1. FrLiPo (space group P4/nmm): r2SCAN mean electron mass 0.17 electron masses
2. PuSF (space group P4/nmm): BEEF-vdW net moment 1.7 μB per atom
3. BaSrSi4 (space group P2/m): PET-MAD-S 1.6 (machine-learned potential) shear modulus (Hill average) 32.67 GPa, Young's modulus (Hill average) 80.97 GPa, energy of mixing from BaSi2 and SrSi2 in the P-3m1 structure 4.767 meV/atom, Poisson's ratio (Hill average) 0.239, longitudinal speed of sound in a polycrystal 5.004 km/s, transverse speed of sound in a polycrystal 2.930 km/s
4. Y3CuGa2Al3 (space group #189): HSE06 density of states within about 0.2 eV of the Fermi level 0.376 states/eV per atom
5. InGaAl4Sb4As2 (space group #8): GAM energy of mixing from InGaAl4Sb6 and InGaAl4As6 in the Cm structure 25.50 meV/atom
6. Ti6In2O (space group #164), (10-10) face, 10.2 Å film: LDA density of states within about 0.2 eV of the Fermi level 1.356 states/eV per atom
7. tantala (Ta2O5) (space group #59): HSE06 theoretical widest gap near the Fermi level 3.789 eV, theoretical gap between filled and empty levels 3.789 eV [expt.: Ta2O5 (phase not stated): band gap 3.9 eV]
8. Sr2FeAlO6 (space group P4/mmm): HSE06 (remark: doubtful) density of states within about 0.4 eV of the Fermi level 0.158 states/eV per atom, spin polarisation near the Fermi level -51.38 %
9. scheelite-type BaMoO4 (space group I41/a), Rh substituting for Mo, 1 in 4: TM (remark: doubtful: it includes the strain energy of another functional's geometry) substitution energy 8.1 eV
10. Ti4GeC2Bi (space group #187): PBEsol+DMFT largest lasting moment of a d shell in the paramagnet 0.086 μB, largest instantaneous moment of a d shell 1.586 μB, mass enhancement of the quasiparticles 1.120
11. Y3Au7Ga4 (space group P-1), neutral Y vacancy (site 2 of 2), 28-atom cell: PBEsol density of states within about 0.4 eV of the Fermi level 0.468 states/eV per atom
12. PtTe5 (space group #65), point defect Au_Pt, 1 in 6: r2SCAN lattice constant a 4.061 Å, lattice constant b 15.26 Å, lattice constant c 6.114 Å, mean distance from the doped site to its 6 nearest neighbours 2.960 Å, change in volume per atom -0.276 %